Calculations on Au3AgSn3 [Cm, #8] (+0.5% (100) biaxial strain) with r²SCAN yield a calculated bandgap of 0.00 eV.
Calculations on Ca2LaInS4 [Imma, #74] (Imma-ordered, unlike-pair fraction 46%) with r²SCANh yield a calculated bandgap of 0.64 eV.
With GGA-PBEsol, we obtain for MgTl2HfTe4 [P4/nbm, #125] a relative energy E_rel (reference: I-42m ordering) of 2.497 meV per atom.
With vdW-DF-cx, we obtain for Y2Sb [P4/nmm] a bulk modulus K of 67 GPa.
With HSE, we obtain for Ag3Cd2AsO6 [C2/m, #12] a calculated minimum direct band gap of 1.425 eV.
With MACE-MPA-0 (machine-learned potential), we obtain for LiNbSe3 [R-3, #148] a second-order elastic constant C11 of 16.16 GPa, a second-order elastic constant C12 of 4.73 GPa, a second-order elastic constant C13 of 9.85 GPa, a second-order elastic constant C33 of 40.03 GPa and a second-order elastic constant C44 of 0.06 GPa.
With vdW-DF2, we obtain for KRhAu3C6N6 [P312, #149] an enthalpy of formation of -0.02 eV atom⁻¹.
With r²SCAN, we obtain for Pd3Ni13 [P-6m2, #187] (10 GPa) a net magnetic moment μ of 0.68 μB per atom.